α-cristobalite SiO2(101) with 4.9 OCH3 per nm², etch step (*O)3Si(OCH3) + HF(g) + HF(g) → (*O)3SiF + CH3OH(g) + HF(g) (HF replacing OCH3, with a second HF as the proton's relay), 1.63 nm² cell by transition-state theory on RPBE//r2SCAN+rVV10 (remark: r2SCAN+rVV10 missed its lab check on barriers) -> common logarithm of the rate coefficient in s⁻¹ for crossing the barrier from the adsorbed state at 25 °C -11.5, common logarithm of the rate coefficient in s⁻¹ for crossing the barrier from the adsorbed state at 250 °C -2.1, common logarithm of the rate coefficient in s⁻¹ for crossing the barrier from the adsorbed state at 600 °C 2.9
β-Si3N4(0001) with 6.0 × 10¹⁴ OH/cm² and 6.0 × 10¹⁴ NH/cm², etch step (*N)2(*NH)Si(OH) + HF(g) + NH3(g) → (*N)2(*NH)SiF + H2O(g) + NH3(g) (HF replacing OH, with NH3 as the proton's relay), simulation cell of 1.50 nm² by transition-state theory on HSE06-D3(BJ)//r2SCAN+rVV10 (remark: r2SCAN+rVV10 missed its lab check on barriers; a higher saddle may lie on the way; a lower path may exist; a proton is already shared or passed in the adsorbed state; the saddle covers only a later part of the step; the surface is metastable, as it has a lower form) -> common logarithm of the rate coefficient in s⁻¹ for crossing the barrier from the adsorbed state at 25 °C -13.3, common logarithm of the rate coefficient in s⁻¹ for crossing the barrier from the adsorbed state at 250 °C -2.1, common logarithm of the rate coefficient in s⁻¹ for crossing the barrier from the adsorbed state at 600 °C 3.9
otherwise Cl-terminated Ge(001)-(2×1), reaction F* + H* → HF(g) (recombinative desorption) at the two atoms of one dimer (Ge-F and Ge-H), A = 2.56 nm² per surface cell by transition-state theory on HSE06-D3(BJ)//r2SCAN+rVV10 with a ωB97M-V cluster correction (remark: r2SCAN+rVV10 missed its lab check on barriers) -> common logarithm of the reaction rate constant over the barrier (s⁻¹) at T = 300 °C -3.1, common logarithm of the reaction rate constant over the barrier (s⁻¹) at T = 400 °C -0.7, common logarithm of the reaction rate constant over the barrier (s⁻¹) at T = 500 °C 1.1